Computed values

Within DFT-PBEsol, Au1 Ba2 Br1 O2 (R-3m) is found to have an effective mass of electrons of 0.65 m_0. Within optB88-vdW, Cl1 Cs1 O2 (Cmcm) (+3% isotropic strain within the (100) plane) (remark: doubtful) is found to have an effective mass of electrons of 0.91 m_0. Ba1 Ca4 Se2 Te3 (Cm) was studied in DFT-HSE06 (remark: doubtful), where its effective mass of electrons equals 0.37 m_0. Within SCAN, Pt1 S8 Sn1 Ti2 (P3m1) is found to have an effective mass of electrons of 0.94 m_0. O3 Pd1 Te1 (P21/m) was studied in DFT (LDA), where its effective mass of electrons equals 0.72 m_0. In1 P1 S6 Sn1 (R3) was studied in DFT-PBEsol, where its effective mass of electrons equals 0.18 m_0. S2 Se2 Sn1 Zr1 (P-4) (at 6 GPa) was studied in DFT (LDA), where its effective mass of electrons equals 0.53 m_0. Within r2SCAN+D3(BJ), C4H6N4O3Se2 (P-1) (-0.8% biaxial strain in the (100) plane) is found to have an effective mass of electrons of 2.97 m_0. Mg2CdSnO4 (Imm2) was studied in DFT-PBEsol, where its effective mass of electrons equals 0.77 m_0. Within DFT (LDA), Al1 In2 N3 (P3m1) (under uniaxial strain of +1% in the [0001] direction) is found to have an effective mass of electrons of 0.08 m_0. Within DFT-r2SCAN, Ni1 Os2 Pd1 Sn4 Ta4 (I-4) (+3% isotropic strain within the (001) plane) (remark: doubtful) is found to have an effective mass of electrons of 0.82 m_0. Ga2 S2 Se3 (Cm) was studied in DFT-r2SCAN (remark: doubtful), where its effective mass of electrons equals 0.31 m_0. Ag1 F2 H1 (R-3m) (+2% biaxial strain parallel to (0001), zero out-of-plane strain) was studied in DFT (LDA), where its effective mass of electrons equals 0.55 m_0. Within vdW-DF3-opt1, C5H4P2O3Te2 (P-1) is found to have an effective mass of electrons of 2.98 m_0. silica (P6322) (under uniaxial strain of -1.6% in the [0001] direction) was studied in DFT-PBEsol, where its effective mass of electrons equals 0.57 m_0. Experiment gives SiO2 (amorphous) an electron mass of 0.5 m_e (film, tunnelling effective mass, thermally grown thin oxide, Fowler-Nordheim tunnelling). chalcopyrite silver gallium telluride was studied in DFT (LDA) (remark: doubtful: the gap is so narrow that the bands may be inverted), where its effective mass of electrons equals 0.03 m_0. Within rVV10, C6H6N4O2 (P-1) (+1% isotropic strain within the (100) plane) (remark: doubtful) is found to have an effective mass of electrons of 2.54 m_0. Within DFT-PBEsol, Pb2 S1 Se3 Sn2 (P3m1) (at 1.5 GPa) is found to have an effective mass of electrons of 0.17 m_0. Within DFT-HSE06, HZO (Cmmm) (+1.5% shear, axes [100] and [001]) (remark: doubtful) is found to have an effective mass of electrons of 0.84 m_0. Ge1 H6 Sr1 (R-3m) was studied in SCAN, where its effective mass of electrons equals 0.29 m_0. H2 K2 Te1 (C2/c) was studied in sX-LDA, where its effective mass of electrons equals 0.47 m_0. Al1 Bi1 Mg2 O6 (R3) (+0.8% isotropic strain within the (0001) plane) was studied in DFT-PBEsol, where its effective mass of electrons equals 0.37 m_0. Within DFT (LDA), Br1 Cl2 Rb1 (R-3m) (-2% isotropic strain within the (0001) plane) is found to have an effective mass of electrons of 0.92 m_0. Pb4 S7 Sn3 (Imm2) was studied in DFT-HSE06 (remark: doubtful: the gap is so narrow that the bands may be inverted), where its effective mass of electrons equals 0.11 m_0. Cs2 F2 I4 Re1 (I4/mmm) was studied in DFT-r2SCAN, where its effective mass of electrons equals 1.08 m_0. Ni1 Pt2 Si3 Ti3 (Cm) was studied in DFT-r2SCAN (remark: doubtful), where its effective mass of electrons equals 2.62 m_0. Pt1 S6 Sn1 Zr1 (P3m1) (+1% biaxial strain parallel to (0001), zero out-of-plane strain) was studied in HSE06+D3, where its effective mass of electrons equals 0.62 m_0. magnesium metagermanate (Pbca) was studied in MVS, where its effective mass of electrons equals 0.39 m_0. Within AM05, NaAgI6 (P-1) (+1.5% biaxial strain in the (001) plane) (remark: doubtful: it relaxed to a cell whose proportions differ from the given one's by over 8%) is found to have an effective mass of electrons of 0.87 m_0. Within DFT-r2SCAN, Br1 I5 Ti2 (Cm) (remark: doubtful) is found to have an effective mass of electrons of 2.13 m_0. Within WC, Br2 Cl4 Cs2 Te1 (I4/mmm) is found to have an effective mass of electrons of 0.65 m_0. C8H10N2O6 (P1) (at 4.5 GPa) was studied in r2SCAN+rVV10 (remark: doubtful), where its effective mass of electrons equals 3.55 m_0.